{"compound": "CuF6Nb (103) surface", "space_group": "P42/mcm", "method": "r²SCAN+rVV10", "remark": "perhaps lowered by a distortion", "surface energy [J/m2]": 0.30}
{"compound": "hexagonal Mg2Ni (0001) surface", "system": "spin-unpolarized", "method": "r²SCAN", "surface energy [J/m2]": 1.19}
{"compound": "Ba4Nb4O11 (112) surface", "space_group": "P4/mmm", "method": "r²SCAN", "surface energy [J/m2]": 1.36}
{"compound": "Cu2Sc (112) surface", "space_group": "I4/mmm", "method": "r²SCAN", "surface energy [J/m2]": 1.54}
{"compound": "Ag3Au5 (110) surface", "space_group": "Cmmm", "method": "r²SCAN", "surface energy [J/m2]": 1.05}
{"compound": "N4Zr5 (310) surface", "space_group": "I4/m", "method": "r²SCAN", "surface energy [J/m2]": 1.65}
{"compound": "orthorhombic GeMgN2 (210) surface", "method": "r²SCAN", "remark": "may be polar", "surface energy [J/m2]": 2.05}
{"compound": "akimotoite (MgO3Si)", "space_group": "R-3", "system": "(0001) surface plane", "method": "r²SCAN", "surface energy [J/m2]": 1.22}
{"compound": "BaNiZn2", "space_group": "Cmcm", "system": "(041) surface, no spin", "method": "r²SCAN", "surface energy [J/m2]": 0.76}
{"compound": "Al5Mn (13-1) surface", "space_group": "C2/m", "method": "r²SCAN", "surface energy [J/m2]": 0.93}
{"compound": "BFe4Th (10-10) surface", "space_group": "P6/mmm", "method": "r²SCAN", "surface energy [J/m2]": 2.08}
{"compound": "chalcopyrite CdP2Sn (001) surface", "space_group": "I-42d", "method": "r²SCAN+rVV10", "surface energy [J/m2]": 0.85}
{"compound": "Mn23C6", "space_group": "Fm-3m", "system": "(100) surface", "method": "r²SCAN", "surface energy [J/m2]": 2.03}
{"compound": "cubic BaO3Sn (100) surface", "method": "r²SCAN", "surface energy [J/m2]": 1.21}
{"compound": "SmNpO4", "space_group": "R-3m", "system": "(01-12) surface", "method": "r²SCAN", "surface energy [J/m2]": 0.85}
{"compound": "Mg3InN", "space_group": "Pm-3m", "system": "(100) surface", "method": "r²SCAN", "surface energy [J/m2]": 0.76}
{"compound": "Cd3Hg2S4Se (152) surface", "space_group": "Imm2", "method": "r²SCAN", "surface energy [J/m2]": 0.36}
{"compound": "NiTeO3", "space_group": "Pnma", "system": "(110) surface", "method": "r²SCAN+U", "surface energy [J/m2]": 0.61}
{"compound": "Sn5Se6", "space_group": "C2/m", "system": "(010) surface", "method": "r²SCAN+rVV10", "surface energy [J/m2]": 0.34}
{"compound": "AlFe2Tc (111) surface", "space_group": "Fm-3m", "method": "r²SCAN", "surface energy [J/m2]": 2.51}
{"compound": "corundum-type O3Ti2 (11-23) surface", "method": "r²SCAN", "surface energy [J/m2]": 1.57}
{"compound": "Fe5Ni7", "space_group": "C2/m", "system": "(001) surface", "method": "r²SCAN", "surface energy [J/m2]": 2.47}
{"compound": "AlSbTa6 (221) surface", "space_group": "Pm-3", "method": "r²SCAN", "surface energy [J/m2]": 2.10}
{"compound": "δ-AuSn (11-24) surface", "space_group": "P63/mmc", "method": "r²SCAN", "surface energy [J/m2]": 0.71}